r2SCAN+rVV10 predicts that Rb₂PtSe₅ (P2₁/m) has an atomic volume of 28 Å^3/atom.